DFT results

[r²SCAN] diamond cubic silicon (Fd-3m, no. 227), O in an interstitial position neighboring In on a lattice site, charge 0, Cs symmetry: ⟨d(O–Si)⟩ (defect O, 2 neighbors, 64-site cell, 1 k-point) = 1.631 Å, net integrated spin magnetization = 1 μB